First-principles data

[G0W0 with spin-orbit coupling] GaSbO4 (gallium antimonate) (P2_1/c, no. 14): calculated E_gap = 3.75 eV